First-principles data

With r²SCAN+rVV10, we obtain for a gain peak (mostly the antisymmetric stretch of H bonded to B and Si) in the infrared difference spectrum (after less before, reacting groups only, field normal to the surface, 20 cm-1 line width) of the step B2H6(g) → BH3* + BH3(g) (at the two atoms of one dimer (bare Si and bare Si)) on otherwise H-covered Si(001)-2×1 (2.4 nm² cell) (remark: the product may have lower forms) a harmonic vibrational wavenumber ν̃ of 1258 cm-1.